Simulation summary

| compound | space group | system | theory | remark | result | experiment |
|---|---|---|---|---|---|---|
| Ir3Co | I4/mmm | +2% uniaxial strain along [001], other dimensions held | OFR2 | - | DOS within ~0.2 eV of E<sub>F</sub> 1.130 states/eV per atom; avg. Fermi velocity v<sub>F</sub> 4.271 10⁵ m/s; spin polarisation near the Fermi level 0.06 %; largest local magnetic moment (spin contribution) 1.467 μB | - |
| Ba2Mn2Rh2As3P | C2 | at 4.5 GPa | DFT-PBEsol | - | DOS within ~0.2 eV of E<sub>F</sub> 0.537 states/eV per atom | - |
| Cu<sub>3</sub>Ir | C2/m | +1% biaxial strain parallel to (001) | DFT-r2SCAN | - | DOS within ~0.2 eV of E<sub>F</sub> 0.642 states/eV per atom; avg. Fermi velocity v<sub>F</sub> 3.920 10⁵ m/s; E<sub>strain</sub> 1.309 meV atom⁻¹; average in-plane stress (tensile positive) 1.864 GPa | - |
| GaNi<sub>4</sub>SbZr<sub>2</sub> | P-3m1 | [1-100] axis strained uniaxially by +1% | DFT-HSE06 | - | DOS within ~0.2 eV of E<sub>F</sub> 0.411 states/eV per atom; E<sub>strain</sub> 0.888 meV atom⁻¹; uniaxial stress (tension positive) 1.900 GPa | - |
| In2Te5 | C2/m | - | mTASK | - | DOS within ~0.2 eV of E<sub>F</sub> 0.339 states/eV per atom | - |
| Ti2W3Ni | C2 | at 8 GPa | vdW-DF3-opt1 | - | DOS within ~0.2 eV of E<sub>F</sub> 0.965 states/eV per atom | - |
| Cd<sub>6</sub>Cu | R-3 | - | HSE12s | - | DOS within ~0.2 eV of E<sub>F</sub> 0.302 states/eV per atom | - |
| MnP-type PdSi | Pnma | +2.25% uniaxial strain along [010] | DFT-HSE06 | - | DOS within ~0.2 eV of E<sub>F</sub> 0.182 states/eV per atom | - |
| Ru7Al | I4/mmm | - | DFT-PBEsol | - | DOS within ~0.2 eV of E<sub>F</sub> 1.118 states/eV per atom | - |
| Ca<sub>2</sub>InLaSi | I4mm | -1% biaxial strain parallel to (001) | r²SCAN+rVV10 | - | DOS within ~0.2 eV of E<sub>F</sub> 0.927 states/eV per atom | - |
| Ti2MnIr2PdAl2 | P-4m2 | - | r²SCAN+rVV10 | - | DOS within ~0.2 eV of E<sub>F</sub> 0.293 states/eV per atom | - |
| OPt | P6<sub>3</sub>mc | - | SCAN | - | DOS within ~0.2 eV of E<sub>F</sub> 0.633 states/eV per atom; avg. Fermi velocity v<sub>F</sub> 4.333 10⁵ m/s | - |
| Re<sub>3</sub>Ru | Imm2 | - | DFT-r2SCAN | - | DOS within ~0.2 eV of E<sub>F</sub> 0.673 states/eV per atom; avg. Fermi velocity v<sub>F</sub> 5.158 10⁵ m/s | - |
| C40 VSi2 | P6222 | +1% biaxial strain in the (11-20) plane, other dimensions held | DFT-r2SCAN | - | DOS within ~0.2 eV of E<sub>F</sub> 0.558 states/eV per atom; average in-plane stress (tensile positive) 4.880 GPa | - |
| In<sub>2</sub>La | P6/mmm | in the unit cell of GdIn<sub>2</sub> | DFT-r2SCAN | - | DOS within ~0.2 eV of E<sub>F</sub> 0.580 states/eV per atom; avg. Fermi velocity v<sub>F</sub> 4.867 10⁵ m/s | - |
| TiAgAl3 | P3m1 | at 5 GPa | DFT-PBEsol | - | DOS within ~0.2 eV of E<sub>F</sub> 0.612 states/eV per atom | - |
| AlPd<sub>3</sub> | Pm-3m | - | DFT (LDA) | - | DOS within ~0.2 eV of E<sub>F</sub> 0.782 states/eV per atom; avg. Fermi velocity v<sub>F</sub> 3.612 10⁵ m/s | - |
| AgAu3Ge | C2/c | on the lattice of AgAu3Sn | DFT (LDA) | - | DOS within ~0.2 eV of E<sub>F</sub> 0.303 states/eV per atom | - |
| CoPd | R-3m | under 10 GPa | DFT (LDA) | - | DOS within ~0.2 eV of E<sub>F</sub> 1.089 states/eV per atom; avg. Fermi velocity v<sub>F</sub> 3.573 10⁵ m/s; spin polarisation near the Fermi level -72.20 %; largest local magnetic moment (spin contribution) 1.826 μB | CoPd (phase not stated) at ambient pressure: ordered moment = 1.97 μB (for Co, neutron diffraction) |
| NOZr<sub>3</sub> | R-3 | +2.25% [1-100]/[0001] shear strain | DFT-PBEsol | - | DOS within ~0.2 eV of E<sub>F</sub> 0.490 states/eV per atom; E<sub>strain</sub> 2.482 meV atom⁻¹; shear component of the stress tensor 2.497 GPa | - |
| A15 W | - | [110] axis strained uniaxially by -1.5% | DFT-r2SCAN | doubtful | DOS within ~0.2 eV of E<sub>F</sub> 0.325 states/eV per atom | - |
| PtRh<sub>3</sub>V<sub>2</sub> | Cmmm | - | DFT-r2SCAN | - | DOS within ~0.2 eV of E<sub>F</sub> 0.922 states/eV per atom | - |
| HgIn<sub>4</sub>Pd | P4/mmm | - | HSE12 | - | DOS within ~0.2 eV of E<sub>F</sub> 0.279 states/eV per atom | - |
| BaPd<sub>2</sub>Sb<sub>2</sub>Zr | P-3m1 | - | DFT-HSE06 | - | DOS within ~0.2 eV of E<sub>F</sub> 0.284 states/eV per atom | - |
| NiPt<sub>6</sub>Ru | P4/mmm | - | DFT-PBEsol | - | DOS within ~0.2 eV of E<sub>F</sub> 1.531 states/eV per atom; spin polarisation near the Fermi level -9.71 %; largest local magnetic moment (spin contribution) 0.421 μB; magnetocrystalline anisotropy energy (MAE, easy axis positive) 0.069 meV atom⁻¹; magnetocrystalline anisotropy constant K (K > 0 for an easy axis) 0.779 MJ/m³; local orbital moment on the most magnetic species 0.009 μB | - |
| CSi | P2<sub>1</sub>/m | under 2.5 GPa | DFT-PBEsol | - | DOS within ~0.2 eV of E<sub>F</sub> 0.143 states/eV per atom | - |
| AgCl<sub>6</sub>Cu | R-3 | - | vdW-DF3-opt2 | - | DOS within ~0.2 eV of E<sub>F</sub> 1.006 states/eV per atom | - |
| Au<sub>4</sub>HfScSi<sub>2</sub> | Amm2 | -2.4% biaxial strain parallel to (001) | DFT-HSE06 | - | DOS within ~0.2 eV of E<sub>F</sub> 0.202 states/eV per atom; E<sub>strain</sub> 16.90 meV atom⁻¹; average in-plane stress (tensile positive) -6.683 GPa | - |
| ordered Sc<sub>3</sub>Mg<sub>0.5</sub>Zn<sub>0.5</sub>O | Fm-3m | - | rev-vdW-DF2 | - | DOS within ~0.2 eV of E<sub>F</sub> 0.479 states/eV per atom | - |
| GeInMn<sub>2</sub> | P4/mmm | - | DFT-PBEsol | - | DOS within ~0.2 eV of E<sub>F</sub> 0.601 states/eV per atom; avg. Fermi velocity v<sub>F</sub> 3.187 10⁵ m/s; spin polarisation near the Fermi level -16.54 %; G<sub>VRH</sub> 63.96 GPa; modulus of elasticity (Hill average) 165.5 GPa; elastic stiffness c11 236.8 GPa | - |
| InPtTi | P6<sub>3</sub>/mmc | - | DFT (LDA) | - | DOS within ~0.2 eV of E<sub>F</sub> 0.660 states/eV per atom | - |
| Ti3W5 | Im-3m | - | HSE03+SOC | - | DOS within ~0.2 eV of E<sub>F</sub> 1.179 states/eV per atom | - |